Simulation summary

PBEsol predicts that tetragonal Hf4NiAl [P4/mcc] has a bulk modulus K of 125 GPa.